DFT-PBEsol predicts that Sn3Si6C [Imm2] has an E_form of 0.35 eV/atom.
DFT-r2SCAN predicts that HgMg2Te3 [Imm2] has an E_form of -0.76 eV/atom.
DFT-HSE06 gives Mg2CdZnS4 [Cm] (Cm order) an E_form of -1.19 eV/atom.
PET-OMat-S (machine-learned potential) gives Ba2IrAl [R3m] an E_form of -0.39 eV/atom.
DFT (LDA) gives V2In [Cmcm] (remark: doubtful: the cells may differ in a second way, such as a distortion that only some of them made, so their differences needn't come from the stated change) an E_form of 0.13 eV/atom.
MACE-MPA-0 (machine-learned potential) predicts that TiTaCo3Ir [R3m] has an E_form of -0.36 eV/atom.
PET-OMat-S (machine-learned potential) gives Fe2Ru2Pt4Ni5 [Cm] an E_form of -0.01 eV/atom.
vdW-DF-C09 predicts that Bi2GeN2O2 [P-3m1] has an E_form of -0.28 eV/atom.
MS1 predicts that Nb2C [P-3m1] (remark: doubtful: it includes the strain energy of another functional's geometry) has an E_form of -0.50 eV/atom. Experiment gives Nb2C (phase not stated) a formation enthalpy of -0.6419 eV/atom (298 K).
PET-OMat-S (machine-learned potential) predicts that HfSn7B4N4 [Cm] has an E_form of 0.21 eV/atom.
TPSS gives PbAg2GeS3Se [P2_1] (remark: doubtful: it includes the strain energy of another functional's geometry) an E_form of -0.27 eV/atom.
DFT-r2SCAN gives Pb2CaNBi [P4/mmm] an E_form of -0.18 eV/atom.
DFT-PBEsol gives BaSrCa2Zn4Si4 [C2/m] an E_form of -0.45 eV/atom.
HSE06+D3(BJ) predicts that C26H26Br2N2O3 [P-1] (remark: doubtful: the cell isn't fully relaxed) has an E_form of -0.08 eV/atom.
DFT-r2SCAN gives HfNb3Pt4Si4 [Pm] an E_form of -0.94 eV/atom.
DFT-HSE06 predicts that CuAlS2 [P-4m2] (remark: doubtful: it includes the strain energy of another functional's geometry) has an E_form of -0.96 eV/atom.